Relaxed structures from a DFT study of N on O's site near the interface of amorphous Al2O3 on amorphous InGaZnO4

They can include metastable forms and reference structures, such as a clean host or a free molecule. Learned potentials proposed many of the starting structures, and made any amorphous part.

A periodic cell (Al104Ga40In40NO315Zn40, net moment 1 μB), relaxed in HSE06:
540
Lattice="11 11 0 -11 11 0 0 0 25.6374" pbc="T T T"
O -3.422 9.465 0.215
O 0.26 9.912 0.222
O 0.268 20.913 0.234
Ga -2.7 3.758 0.304
O 7.55 9.499 0.28
Ga -2.703 14.763 0.287
In 2.576 3.942 0.479
In 2.583 14.957 0.478
O -5.297 7.196 0.638
O 5.662 7.191 0.653
Zn -4.09 11.227 0.651
Zn 6.909 11.268 0.667
Zn -7.457 11.547 0.666
Zn 3.539 11.554 0.666
In -1.593 9.075 1.045
O -2.036 16.35 1.047
In -1.598 20.082 1.041
Ga -5.314 5.312 1.067
O -2.025 5.331 1.08
In -0.052 6.133 1.148
In -7.416 7.523 1.059
In 3.552 7.511 1.07
O 1.377 7.715 1.114
Ga -5.332 16.303 1.068
In -0.045 17.141 1.144
O 1.405 18.713 1.117
O -5.174 14.219 1.169
O 5.838 14.227 1.17
O 3.817 5.389 1.284
O 3.835 16.401 1.276
O -1.926 2.686 1.613
Zn -0.017 2.888 1.62
O -7.658 9.812 1.58
O 3.334 9.815 1.577
O -7.947 13.208 1.634
O 3.051 13.22 1.632
O -1.926 13.708 1.606
Zn -0.014 13.893 1.603
O 0.387 0.961 1.727
O 0.379 11.962 1.715
Zn -9.535 9.64 1.827
Zn 1.456 9.654 1.815
O 0.909 4.475 2.186
O 0.907 15.48 2.183
O -5.189 11.287 2.32
O 5.799 11.301 2.329
O -1.344 7.535 2.518
O -2.195 10.565 2.478
O 8.814 10.563 2.497
O -1.342 18.535 2.51
Ga -5.187 13.106 2.566
Ga 5.807 13.119 2.572
O -4.625 5.569 2.857
Zn -2.562 5.801 2.936
O -4.628 16.566 2.851
Zn -2.565 16.797 2.913
O -6.706 7.703 3.07
O 4.282 7.704 3.073
Ga -0.631 11.293 3.081
Ga 10.377 11.29 3.092
Ga -8.153 13.02 3.433
Ga 2.844 13.026 3.431
Zn -2.147 2.857 3.523
O 0.409 9.726 3.486
In -6.727 9.88 3.461
In 4.268 9.882 3.458
Zn -2.147 13.861 3.517
O 0.415 20.721 3.492
O 1.069 6.716 3.707
O 1.066 17.717 3.708
O -3.832 13.049 3.813
O 7.162 13.056 3.821
Ga -0.25 7.975 3.946
O -6.396 13.662 3.879
O 4.598 13.673 3.883
Ga -0.256 18.974 3.946
Ga 1.353 4.871 3.966
Zn -6.004 15.673 3.98
Zn 4.996 15.68 3.986
Ga 1.347 15.873 3.966
In -3.617 10.909 4.13
In 7.381 10.909 4.132
O -8.095 11.346 4.124
O 2.901 11.35 4.12
O -1.703 4.551 4.264
Zn 2.883 7.116 4.279
In -4.988 7.332 4.287
In 6.007 7.332 4.282
O -1.709 15.56 4.252
Zn 2.883 18.117 4.263
O 1.646 3.006 4.365
O -4.971 9.388 4.403
O 6.024 9.389 4.397
O 1.64 14.008 4.363
O -0.881 1.457 4.489
O -0.887 12.456 4.481
O 3.212 5.179 4.566
O 3.209 16.181 4.566
O -3.11 6.905 5.007
Zn -9.386 10.176 5.036
Zn 1.609 10.182 5.031
O -3.117 17.911 5.007
O -8.025 8.828 5.128
O 2.969 8.834 5.131
O -2.254 10.074 5.503
O 8.742 10.077 5.511
Ga -5.301 13.403 5.507
Ga 5.7 13.405 5.508
O -4.832 15.205 5.526
O 6.168 15.208 5.532
Zn 0.13 2.958 5.676
O -0.378 8.114 5.739
Zn 0.131 13.956 5.677
O -0.382 19.114 5.739
O 0.856 4.912 5.885
O -4.431 11.875 5.938
O 6.564 11.874 5.939
O 0.853 15.912 5.886
In -2.764 16.016 5.948
In -2.76 5.011 5.956
O -5.946 6.841 6.122
O 5.049 6.842 6.12
In 2.787 4.037 6.374
In 2.786 15.04 6.375
In -1.231 11.54 6.489
In 9.771 11.541 6.494
In -2.35 8.232 6.568
O -6.864 13.323 6.587
O 4.135 13.327 6.588
In -2.354 19.234 6.568
Zn 0.277 6.545 6.717
O -10.178 10.739 6.727
O 0.82 10.74 6.725
Zn 0.273 17.547 6.717
In -7.132 8.299 6.935
In 3.869 8.303 6.935
O -1.267 2.6 7.042
O -1.267 13.599 7.036
Zn -8.26 11.942 7.118
Zn 2.742 11.943 7.118
O 1.492 2.538 7.19
O 1.493 13.539 7.19
O -6.848 10.395 7.298
O 4.152 10.398 7.3
Zn -5.369 5.399 7.386
O -1.611 6.312 7.367
Zn -5.371 16.401 7.383
O -1.614 17.313 7.364
O 1.728 7.7 7.614
O 1.727 18.7 7.613
In -4.63 10.822 7.671
In 6.371 10.824 7.674
O -3.567 4.436 7.788
O -3.942 8.817 7.807
O 7.055 8.819 7.81
O -3.568 15.436 7.781
Ga 0.819 9.314 7.923
Ga 0.819 20.314 7.926
O 3.987 4.497 8.003
O 3.986 15.5 8.004
O -2.561 11.424 8.152
O 8.438 11.425 8.156
In -2.911 13.561 8.509
In 8.09 13.561 8.514
Ga -6.586 13.722 8.56
Ga 4.414 13.723 8.56
O -0.865 9.065 8.658
O -4.916 12.894 8.655
O 6.084 12.895 8.657
O -0.865 20.065 8.658
In 0.245 3.022 8.817
In 0.245 14.022 8.816
Zn -2.44 5.515 9.014
O -6.802 8.33 9.027
O 4.198 8.331 9.028
Zn -2.443 16.515 9.009
O -7.663 12.171 9.117
O 3.336 12.173 9.117
Ga -7.112 10.224 9.191
Ga 3.888 10.226 9.192
O -5.085 6.115 9.277
O 5.915 6.115 9.276
O -9.022 9.773 9.354
O 1.978 9.775 9.352
O -0.03 1.097 9.556
O -1.559 3.795 9.637
Zn 2.253 7.598 9.58
In -4.704 8.141 9.643
In 6.295 8.141 9.645
O -0.031 12.098 9.556
O -1.56 14.795 9.633
Zn 2.252 18.597 9.58
O -5.298 10.384 9.784
O 5.701 10.386 9.788
O 1.664 3.903 10.021
In -1.63 10.926 9.988
In 9.37 10.927 9.99
O 1.664 14.903 10.02
Zn -9.328 11.516 10.149
Zn 1.671 11.517 10.147
O -2.672 7.06 10.227
Ga -1.013 7.91 10.156
O -2.673 18.058 10.226
Ga -1.015 18.909 10.154
Ga 4.699 5.298 10.37
O 0.486 6.929 10.402
O -6.487 14.441 10.373
O 4.513 14.441 10.374
Ga 4.698 16.299 10.371
O 0.485 17.927 10.401
Zn -4.858 12.24 10.556
Zn 6.14 12.241 10.558
O -2.907 12.502 10.591
O 8.093 12.502 10.594
O 3.219 6.433 10.768
O 3.218 17.433 10.768
Ga 2.865 3.029 11.192
Ga 2.864 14.028 11.192
O -1.255 9.376 11.318
O -1.257 20.375 11.316
In 1.192 5.33 11.612
In 1.19 16.329 11.611
In -1.805 2.844 11.74
O -8.819 12.423 11.724
O 2.181 12.422 11.723
In -1.805 13.843 11.739
O -7.617 9.364 11.864
O 3.383 9.363 11.864
O -5.557 5.935 12.031
O 5.444 5.935 12.03
Zn -3.457 6.27 11.974
Ga -6.776 7.521 11.988
Ga 4.225 7.521 11.988
O -5.107 8.487 11.955
O 5.894 8.487 11.956
Zn -3.456 17.269 11.973
O -5.741 12.216 12.241
O 5.259 12.216 12.244
O -0.058 3.699 12.262
O -0.056 14.696 12.262
O -2.886 4.515 12.402
Zn -6.007 10.332 12.42
Zn 4.993 10.331 12.42
O -2.884 15.515 12.401
O 2.843 4.268 12.517
O 2.842 15.268 12.517
O -0.865 1.095 12.803
O -0.866 12.092 12.802
Ga 0.957 1.272 13.078
Ga -1.206 8.935 13.116
Ga 0.956 12.269 13.076
Ga -1.207 19.933 13.113
O -2.702 7.754 13.216
O -2.703 18.752 13.216
Ga -8.712 9.113 13.349
Ga 2.289 9.11 13.35
Zn 4.355 4.902 13.443
O 0.545 8.277 13.438
Zn 4.355 15.901 13.441
O 0.544 19.277 13.436
O 3.273 7.354 13.525
O 3.27 18.355 13.524
O 0.601 5.612 13.658
Ga -5.062 13.037 13.699
Ga 5.939 13.037 13.702
O 0.599 16.611 13.655
Ga -4.314 8.433 13.766
Ga 6.686 8.432 13.767
O -3.211 13.181 13.786
O 7.789 13.183 13.789
O -9.46 10.752 13.934
O 1.543 10.751 13.933
Al 0.059 3.997 14.046
O -5.124 14.839 14.027
O 5.876 14.839 14.028
Al 0.062 14.995 14.048
Al -3.242 4.055 14.066
O -4.755 10.181 14.079
O 6.245 10.18 14.081
Al -3.241 15.054 14.065
O 1.023 2.549 14.346
O 1.025 13.545 14.345
O -1.509 9.933 14.607
O 9.488 9.933 14.602
Al 0.654 6.98 14.666
Al 0.654 17.979 14.662
O -1.549 3.819 14.847
In -1.693 12.064 14.796
In 9.307 12.064 14.796
O -1.548 14.815 14.846
O -3.524 5.574 15.045
O -3.523 16.572 15.046
O -7.888 9.227 15.123
O 3.116 9.226 15.123
O -5.25 7.601 15.225
O 5.751 7.601 15.227
Al -7.349 7.503 15.336
Al 3.653 7.503 15.339
O 4.136 5.696 15.36
O -5.68 12.447 15.381
O 5.321 12.446 15.384
O 4.135 16.695 15.357
O -0.794 7.232 15.618
O -0.795 18.232 15.614
Al -9.048 10.435 15.676
Al 1.956 10.434 15.674
Al -4.813 10.927 15.677
Al 6.187 10.926 15.68
Al -5.162 5.679 15.829
O 1.984 6.771 15.759
Al -5.161 16.68 15.83
O 1.982 17.77 15.756
O 3.083 3.406 15.857
O 3.084 14.404 15.855
Al 1.414 2.529 16.098
O 0.678 4.269 16.142
Al 2.462 5.051 16.108
Al -2.358 6.487 16.065
Al -1.163 8.968 16.064
Al 1.417 13.526 16.096
O 0.679 15.267 16.133
Al 2.462 16.049 16.102
Al -2.357 17.487 16.065
Al -1.165 19.968 16.057
O -3.175 11.313 16.223
O 7.826 11.311 16.225
O -8.755 12.001 16.323
O 2.25 11.999 16.324
O -2.805 8.243 16.374
O 8.197 8.243 16.374
O 0.472 9.658 16.385
Al -6.396 13.756 16.425
Al 4.604 13.756 16.428
O 0.466 20.66 16.386
O -0.465 1.874 16.457
O -0.461 12.873 16.458
Al -1.162 3.577 16.667
Al -1.16 14.575 16.666
O -5.464 9.746 16.799
O 5.538 9.745 16.803
O -5.243 15.094 16.783
O 5.757 15.094 16.784
Al -4.485 8.211 16.932
Al 6.518 8.211 16.935
O -2.066 5.138 17.203
O -2.912 13.802 17.241
O 8.085 13.803 17.244
O -2.062 16.139 17.202
O -7.032 7.662 17.296
O 3.97 7.661 17.304
O -4.337 6.384 17.364
O -4.335 17.384 17.364
Al -3.707 4.314 17.624
Al -3.704 15.314 17.62
O -8.273 10.158 17.697
O 2.733 10.158 17.703
Al -6.808 9.309 17.846
Al -3.096 12.149 17.776
Al 7.904 12.149 17.778
O 2.534 5.216 17.877
Al 4.197 9.307 17.853
O -6.702 12.924 17.936
O 4.301 12.928 17.941
O 2.531 16.215 17.871
O 1.54 2.576 18.076
Al 0.988 9.577 18.096
O 1.543 13.575 18.073
Al 0.983 20.577 18.097
Al 2.639 12.05 18.156
Al -8.366 12.051 18.153
Al 2.742 6.879 18.347
Al 2.74 17.879 18.337
O -0.68 3.509 18.505
O -0.676 14.509 18.502
Al 1.146 4.31 18.622
O 1.38 7.944 18.576
O -0.805 9.09 18.571
O -4.509 11.529 18.648
Al -0.107 12.788 18.645
Al 1.15 15.306 18.624
O 1.378 18.943 18.573
O -0.804 20.088 18.581
Al -0.109 1.79 18.651
O -4.267 8.487 18.714
O 6.738 8.488 18.718
O 6.491 11.531 18.652
O -10.128 11.204 18.837
O 0.872 11.203 18.835
O -1.669 11.809 18.751
O 9.33 11.809 18.753
O 0.113 5.749 18.887
O 0.118 16.744 18.9
Al -3.794 6.778 19.145
Al -3.794 17.776 19.147
Al -1.541 5.046 19.212
Al -1.54 16.043 19.215
O -3.533 4.736 19.333
O -2.059 6.83 19.332
Al -0.306 7.435 19.279
O -3.534 15.735 19.329
O -2.057 17.826 19.334
Al -0.305 18.433 19.285
Al -5.881 12.497 19.472
Al 5.122 12.5 19.48
O -6.449 9.345 19.628
O 4.558 9.342 19.638
Al -1.516 10.302 19.654
Al 9.485 10.303 19.658
Al -4.619 9.962 19.788
Al 6.384 9.964 19.79
O -7.66 11.875 19.89
O 3.346 11.873 19.893
O 3.476 17.741 19.943
O 3.468 6.744 19.958
O 1.862 4.256 20.343
O 5.954 6.38 20.35
O 1.878 15.249 20.338
O -5.041 6.384 20.353
O 0.455 12.914 20.447
O -5.013 13.791 20.446
O 0.449 1.913 20.454
O -3.005 10.169 20.5
O 7.995 10.17 20.505
O 5.99 13.797 20.458
Al -6.145 7.763 20.733
Al 4.855 7.759 20.749
Al -10.026 11.199 20.721
Al 0.97 11.199 20.72
O 2.055 9.755 20.846
Al -4.849 15.61 20.772
Al 6.161 15.619 20.787
O -1.228 4.707 20.943
O -8.942 9.753 20.851
Al -7.248 10.455 20.947
O -5.43 11.345 20.88
O 5.578 11.346 20.886
O -1.231 15.701 20.946
O 0.105 7.471 21.005
Al 3.75 10.451 20.952
Al 2.963 16.472 21.046
O 0.111 18.463 21.009
Al 2.95 5.473 21.056
O -0.562 10.378 21.087
O -0.559 21.379 21.088
O -4.795 8.782 21.448
Al 1.296 3.008 21.469
O 6.213 8.771 21.467
Al 1.317 13.995 21.464
O 4.37 4.55 21.618
O 4.383 15.568 21.632
Al 0.062 5.778 21.806
Al 1.659 8.172 21.768
Al -4.402 12.658 21.808
Al 6.601 12.66 21.817
Al 0.087 16.755 21.796
Al 1.662 19.166 21.768
O -7.377 8.26 21.995
O 3.618 8.277 22
Al -3.408 9.619 22.127
Al 7.597 9.623 22.132
O 1.848 17.283 22.143
O 1.832 6.288 22.152
O -2.74 13.336 22.239
O 8.264 13.343 22.25
O -3.811 4.852 22.304
O -3.829 15.825 22.288
Al -2.126 4.2 22.39
Al -2.139 15.191 22.382
O -10.002 11.461 22.536
O 0.999 11.466 22.533
O 2.704 13.446 22.488
O -8.318 13.452 22.494
O 0.441 3.982 22.635
O 0.469 14.971 22.626
O -7.138 10.935 22.753
O 3.865 10.934 22.756
Al -0.396 10.242 22.869
Al -6.861 14.353 22.901
Al 4.149 14.361 22.906
Al -0.39 21.246 22.87
O -1.944 9.075 22.982
O 9.067 9.078 22.974
O -4.005 11.105 22.999
O 6.993 11.102 23.01
O -1.209 5.937 23.085
O -5.398 13.38 23.119
O 5.613 13.393 23.125
O -1.141 16.919 23.098
O 0.758 8.856 23.269
Al -8.536 11.852 23.302
Al 2.466 11.853 23.301
O 0.755 19.847 23.273
O 4.983 6.431 23.545
O -5.962 6.46 23.594
Al -6.846 7.925 23.621
Al 4.139 7.919 23.628
Al -4.42 5.76 23.706
Al -5.649 10.844 23.718
Al 5.349 10.839 23.728
Al -4.476 16.727 23.681
Al -1.638 18.463 23.732
Al -1.716 7.462 23.751
Al -2.307 12.722 23.857
Al 8.699 12.727 23.867
O -1.689 3.544 24.2
O -3.413 7.161 24.182
O -5.628 9.138 24.232
O -1.015 11.53 24.171
O 9.99 11.532 24.181
O -1.696 14.545 24.181
N -3.4 18.149 24.204
Al 0.096 3.93 24.324
O 5.354 9.133 24.252
Al 0.092 14.946 24.308
O -6.946 14.469 24.668
O 4.061 14.48 24.671
O 2.823 8.05 24.76
O 2.84 19.063 24.755
Al 1.036 8.396 25.003
O -8.862 11.534 24.96
O 2.134 11.543 24.959
Al -5.291 13.644 25.016
Al 5.712 13.653 25.016
Al 1.056 19.403 25.012
O -4.31 4.615 25.099
O -4.335 15.605 25.095
O 0.995 5.127 25.22
O -0.735 7.662 25.219
Al -4.44 8.219 25.178
Al 6.534 8.253 25.245
O -5.807 11.81 25.214
O 5.189 11.82 25.214
O -3.5 12.962 25.17
O 7.501 12.965 25.176
O 1.003 16.128 25.219
O -0.704 18.668 25.231
O 0.571 2.569 25.332
O 0.552 13.575 25.317
Al 0.433 0.742 25.496
Al 0.424 11.748 25.481
